Simulation summary

Q: What does DFT (r2SCAN) give for tetragonal BeAg₂GeTe₄ in I4̄2m (cell parameters taken from BeAg₂SnTe₄)?
A: The average distance from each atom to its closest neighbor is 2.628 angstrom and the mean Ge-site bond distance (CN = 4) is 2.690 angstrom.

Q: What does hybrid DFT (HSE06) give for monoclinic CuNiGe₃O₈ in Cm (-0.75% biaxial strain parallel to (100)) (remark: doubtful: two programs disagree under PBEsol)?
A: The total magnetic moment per atom is 0.23 μB per atom.

Task: estimate the GFN1-xTB (tight binding) result for trigonal In₆NP₂As₃ in P3m1.
Answer: min. optical phonon freq. at Γ (imag. as negative) 11.62 1/cm

Task: estimate the PET-OMat-S (machine-learned potential) result for CsN3 in R-3m.
Answer: second-order elastic constant C11 26.57 GPa, second-order elastic constant C12 12.95 GPa, second-order elastic constant C13 10.10 GPa, second-order elastic constant C33 22.02 GPa and second-order elastic constant C44 -0.40 GPa